Computed values

Calculations on As in place of one Ti atom 0.4 Å below the Si/Ti-terminated TiSi(210) surface (axes b < c < a) with RPBE on rescaled rev-vdW-DF2 geometries (remark: the same calculation in rev-vdW-DF2 missed its lab check on pure metals) yield a reaction energy of As-for-Ti substitution by AsH3 gas, with 3/2 H2(g) and solid Ti as by-products of 1.54 eV and an E_segr from a like site at 5.1 Å depth to this site (negative if exothermic) of -1.92 eV.

With RPBE//rev-vdW-DF2, we obtain for AlClI3 adsorbed on Al-terminated D023-ZrAl3(110) (remark: the same calculation in rev-vdW-DF2 missed its lab check; some starts fell apart, so it may be short-lived) a formation energy taking Al(s), HCl(g), HI(g) and H2(g) as the reference states of -4.78 eV.

Calculations on the reaction (O)2GaMe* + H2O → (O)2Ga(OH)* + CH4 (co-reactant's ligand exchange; following O-H* + GaMe3 → O-GaMe2* + CH4 and then O-H* + O-GaMe2* → (O)2GaMe* + CH4; the grafted Ga is bonded to two O of the surface) on OH-terminated amorphous SiO2 (4.1 OH nm⁻²) (1.45 nm² cell) with r²SCAN+rVV10 (remark: one patch of a glass that a learned potential made) yield a Ga–O interatomic distance for the new bond in the product structure of 1.80 angstrom.

With BEEF-vdW on rev-vdW-DF2 geometries, we obtain for an ordered monolayer of the thiol C18H38S (R-SH → RS* + ½ H2, R = octadecyl) on clean Ti(0001) (4.49 molecules per nm², 1 per cell) (remark: this kind of calculation missed its lab check; r2SCAN+rVV10's magnetism here may be an artefact; such changes were mostly too negative; without spin, though the layer may be magnetic) a work-function modification Δϕ due to the coating of -1.81 eV.

Calculations on an O atom (bonded to 2 Ga and 1 Zn; 3.67 Å from the defect) at interstitial H (charge -1; as a hydroxyl; nearest metals Zn at 2.6 Å, Zn at 2.7 Å, Ga at 2.7 Å, In at 2.8 Å and Ga at 2.9 Å) in amorphous In-Ga-Zn oxide (In:Ga:Zn = 1:3:2) with LAK on r²SCAN geometries (remark: such values missed their lab check; a learned potential made the glass; metals trap two of the electrons, and in HSE06 such forms are almost never as stable as charge +1) yield a nuclear quadrupole coupling constant C_Q of ¹⁷O of 6.03 MHz.

With HSE06 ΔSCF on r²SCAN+rVV10 geometries, we obtain for a C atom (in C4H12NSi; bonded to 2 H, N and C; one of 2 alike) of the adsorbed product of the step O-H* + SiH2(NEt2)2 → O-SiH2(NEt2)* + HNEt2 on Si(100)-(2×1) with every dimer capped by one OH and one H, the OH groups aligned on one side of the row (coverage 0.85 per nm²) (remark: its lab check passed, but had no case like this; the surface is metastable, as it has a lower form; the product may have lower forms) a C 1s BE (vs. E_vac of the adsorbate-free surface, one-point calibration to experiment) of 290.64 eV.

With ωB97M-V/C-PCM//B3LYP-D4, we obtain for SiF3–OSi(OH)F2 + H2O (aqueous Si–O cleavage assisted by H3PO4, SiO2 cluster model) (3 further explicit waters, etchant at 1 mol/L, an alternative to the lowest path found, associative path) (remark: this method missed its lab check; rough, as a constrained structure stands in for a saddle) a Gibbs energy of activation at 25 °C taken as the largest increase from the reactants or any preceding minimum of 60.7 kJ mol⁻¹.

Calculations on near-interfacial oxygen vacancy in the SiO2/Si(111) system (2.5 Å into the amorphous SiO2 from interface 2, at a site bonded to 2 Si) with HSE06 (remark: one site in one model; one charge is only metastable; the carrier is trapped on other atoms nearby; its rebonding leaves an atom further out short of a bond; the defect moves or rebonds away from this site; this method missed its lab check) yield a Fermi energy relative to the Si VBM at which charge states +1 and 0 are equally stable of -2.23 eV and a (+1/0) charge transition level above the a-SiO2 VBM of 1.39 eV.

Calculations on an N atom (in a molecule with no bond to the surface; bonded to 2 C and Ta; N-C 1.45 Å, N-Ta 2.04 Å; one of 4 alike) of intact adsorbed Ta(NMe2)5 on β-Si3N4(0001) with 6.0 NH2 and 6.0 NH per nm² (coverage 0.67 per nm²) with r²SCAN ΔSCF on r²SCAN+rVV10 geometries (remark: its lab check passed, but had no case like this) yield a N 1s BE (vs. E_vac of the adsorbate-free surface, one-point calibration to experiment) of 401.96 eV, an EB(N 1s) − EB(substrate N 1s) of 1.54 eV, a N 1s CLS in the initial-state approximation, relative to the substrate peak of 1.32 eV and a N 1s XPS shift due to final-state effects, measured from the substrate's own peak of 0.22 eV.

Calculations on a surface Ir atom (bonded to H and 9 Ir; level with the adsorbate-free surface's top heavy atom; one of 2 alike) beside reacted dicobalt hexacarbonyl tert-butylacetylene (split into C10H9Co2O4 (on Ir), 2 × CO (on Ir) and H (on Ir)) on bare Ir(111) (coverage 0.63 per nm²) with RPBE ΔSCF on r²SCAN+rVV10 geometries (remark: its lab check passed, but had no case like this; other products may be lower) yield an Ir 4f7/2 BE (vs. EF, one-point calibration to experiment) of 60.34 eV and an EB(Ir 4f7/2) − EB(substrate Ir 4f7/2) of -0.47 eV.

Calculations on gaseous AlH(OH) (name: hydrido(hydroxo)aluminium) with binary-encounter-Bethe (BEB) theory on G0W0 levels//ωB97X-D3(BJ) (remark: not checked against measurements) yield a total ionization cross section at an incident electron energy of 70 eV of 5.73 Å², a total ionization cross section at an incident electron energy of 100 eV of 5.46 Å², a total ionization cross section at an incident electron energy of 200 eV of 4.24 Å², a total ionization cross section at an incident electron energy of 500 eV of 2.46 Å² and a total ionization cross section at an incident electron energy of 1000 eV of 1.49 Å².

Calculations on P21/c ZrO2 with 12.5% of the cations replaced by Tb, charge-balanced by O vacancies at 3.12% site concentration (stress-free, one quasi-random Zr28Tb4O62 cell) with HSE06 on r²SCAN+rVV10 geometries (remark: not checked against measurements; a more distorted form of the stress-free polar phase is lower; 4f levels left out) yield an offset of the highest occupied level from that of the polar Pca2_1 phase, aligned at the anions of -0.05 eV and a lowest unoccupied level relative to that of the polar Pca21 phase, aligned at the anions of 0.04 eV.

With r²SCAN+rVV10, we obtain for tetragonal P42/nmc ZrO2 co-doped with Y on 6.25% of cation sites and Cl on 3.12% of anion sites (stress-free, one quasi-random Zr30Y2O62Cl2 cell) an ECN(Y) of 7.2, an average bond distance of Y to its bonded neighbors of 2.293 angstrom, an ECN(Zr) of 6.2, an average bond distance of Zr to its bonded neighbors of 2.142 angstrom, an ECN(O) of 3.2 and an average bond distance of O to its bonded neighbors of 2.148 angstrom.

Calculations on an O atom (neighbours Zn at 1.96 Å (which has 4 O), Zn at 1.96 Å (4 O), Zn at 1.98 Å (3 O), In at 2.16 Å (6 O); 3.08 Å from the defect) at an O vacancy with one H 4.0 Å away (charge 0; as H on metal; the missing O was bonded to 4 Zn; the metals nearest to the vacant site are Zn at 1.7 Å, Zn at 1.9 Å, Zn at 2.0 Å, In at 2.5 Å and Zn at 3.2 Å) in non-crystalline In–Ga–Zn oxide with [In]:[Ga]:[Zn] = 5:1:6 with r2SCAN (remark: a learned potential made the glass; it may ionize in a larger cell; this form is never the stable one in HSE06) yield a s-orbital spin population in the atom's PAW sphere of 0.004 electrons and a p-projected spin density integrated over the atomic PAW sphere of 0.037 electrons.

Calculations on the Si_Ga–V_Ga center in wurtzite GaN (net spin 1 μB at charge +1 and 2 μB at charge 0) with HISS (remark: the spin is unsure; may be a broken-symmetry spin state; the carrier's state changes on the way, so the curve is extrapolated; such barriers missed their lab check, and real ones can be far lower) yield a nonradiative electron capture barrier in the Marcus approximation, charge state +1 before capture of 1.26 eV.

With r2SCAN, we obtain for an O atom (bonded to 1 In and 2 Zn; 3.84 Å from the defect) at an O vacancy (charge 0; the missing O was bonded to 1 In and 2 Zn; nearest metals Zn at 1.9 Å, Zn at 2.0 Å, Ga at 2.7 Å, In at 2.7 Å and Zn at 3.5 Å) in amorphous In-Ga-Zn oxide (In:Ga:Zn = 1:1:2) (remark: such values missed their lab check; a learned potential made the glass) a nuclear quadrupole coupling constant C_Q of ¹⁷O of 4.69 MHz and an asymmetry parameter of the nuclear quadrupole interaction of 0.33.

With B3LYP-D4/C-PCM, we obtain for the first transition state in the aqueous cleavage of the Si-N bond of SiF2-NH in the ring SiF2NH(SiH2NH)3 (a cluster model of silicon nitride) by HF with H3O⁺ (3 further explicit waters, etchant at 1 mol/L, its parts already together, associative path; at this point: Si-F forms and 2 H transfers) a Si–N_LG distance (LG: leaving group) of 1.697 angstrom, an unsigned wavenumber of the imaginary mode of 131 cm⁻¹, a Si-F distance (forming bond) of 2.421 angstrom and an angle between the forming bond and the leaving-group bond of 80 degrees.

Calculations on a Zn atom (with a share of the trapped electrons; neighbours O at 2.02, 2.06 and 2.10 Å; nearest metal Ga at 2.44 Å; 3.83 Å from the defect) at interstitial H (charge -1; as a hydroxyl; nearest metals Ga at 2.3 Å, Ga at 2.5 Å, Ga at 2.5 Å, Zn at 3.0 Å and Zn at 3.5 Å) in amorphous gallium-zinc oxide (1:2 Ga:Zn) with r2SCAN (remark: such values missed their lab check; a learned potential made the glass; metals trap two of the electrons, and in HSE06 such forms are almost never as stable as charge +1) yield a ⁶⁷Zn NQCC (C_Q) of 29.3 MHz and an asymmetry parameter of the nuclear quadrupole interaction of 0.37.

Calculations on the band of the W-O stretch of O bonded to Ga and W (mixed with the Ga-O stretch of O bonded to Ga and W; one mode per cell) at the reacting site after the step O-H* + WF6 → O-WF5* + HF on a-InGaZnO4 (6.9 OH/nm²) (1.2 nm² cell) with r²SCAN+rVV10 (remark: such values missed their lab check in r2SCAN+rVV10; one small patch, and a learned potential made the glass; the product may have lower forms) yield a vibrational frequency in the harmonic approximation of 873 cm⁻¹ and a vibrational wavenumber in the harmonic approximation with hydrogen exchanged for deuterium of 875 cm⁻¹.

Calculations on zinc blende Al0.75Sc0.25N with Zn on 2.08% of the cation sites and Zr on 2.08% of the cation sites (stress-free, one quasi-random Al34Sc12ZrZnN48 cell) with r2SCAN (remark: not checked against measurements) yield a relative energy (wurtzite phase = 0) of 105.9 meV per formula unit.

Calculations on the O_P–V_Ga center in zinc-blende GaP (F-43m, #216) (charge 0, C3v symmetry, local vibrational mode: the 2nd highest of 2, in a phonon gap) with RPBE at r²SCAN's lattice (remark: its lab check passed, but had no case like this) yield a harmonic wavenumber for a supercell of 64 lattice sites with single-k-point sampling of 265 cm⁻¹.

With HISS, we obtain for a regular Si-O bond near the interface of nitrided SiO2 on Si0.75Ge0.25(110) strained to Si (0.0 Å into the amorphous SiO2 from interface 1, total charge 0, reaction: among the atoms of Si-O + H2, a step that breaks H-H and forms Si-H and O-H) (remark: one path at one site in one model; a more direct path may be much lower; not checked against measurements) an energy of the transition state with respect to the neutral site plus free H2 of 2.39 eV.

With HSE06, we obtain for a Tc_Ti center in rutile TiO2 (P42/mnm, #136) (charge +1, spin 1, about C2 symmetry, nucleus: Ti with 6 O at 1.88 to 2.03 Å, 3.01 Å from the atom with the most spin, mean of 2 alike) a N↑ − N↓ in the atom's Voronoi cell of 0.007 electrons, a s-orbital spin population in the atom's PAW sphere of 0.003 electrons, a p-projected spin magnetization within the atom's PAW sphere of 0.002 electrons and an integrated d spin density inside the atomic PAW sphere of 0.004 electrons.

Calculations on an ordered monolayer of the sulfonic acid C10H5F17O3S (R-SO3H → RSO3* + H*, R = 1H,1H,2H,2H-perfluorodecyl, H* on a surface anion) on clean α-Al2O3(1-102) surface (3.08 molecules per nm², 3 per cell) with rev-vdW-DF2 (remark: this kind of calculation missed its lab check; such tilts were far too large) yield a tail tilt ⟨θ⟩ from the surface normal of 33.3 degrees.